DFT results

monoclinic ZrO2 (P21/c), C on O's site next to Ge on Zr's site, charge +1, spin 1/2, on the O site with 4 Zr at a mean 2.21 Å, about C1 symmetry, nucleus: Zr with 7 O at 2.01 to 2.43 Å, 3.39 Å from the atom with the most spin by PBEsol on HSE06 geometries (remark: this charge is never the stable one; the isotropic part lacks core polarization) -> b(⁹¹Zr) (axial hf coupling, A∥ = a + 2b) -2.02 MHz